Simulation summary

TASK predicts that H interstitial near the m-HfO₂(001)/a-SiO₂ interface (amorphous SiO₂ layer, 3.2 Å away from interface 2, bonded to 1 oxygen when the charge is +1 and to 1 silicon when it is -1) (remark: one site in one model; its depth differs with its charge; the same calculation in HSE06 missed its lab check) has an E(+1/-1) − Ev, m-HfO₂ of 4.08 eV.